{"formula": "bulk polar orthorhombic (Pca21) HfO2", "xc": "r2SCAN+rVV10", "remark": "not checked against measurements", "volume per cation [Å³]": 33.00, "energy difference E − Em (m: bulk monoclinic P21/c phase) [meV per cation]": 44.8}